DFT results

* Zn2InBi2 (space group I4/mmm, no. 139): HSEsol+SOC density of states within about 0.2 eV of the Fermi level 0.312 states/eV per atom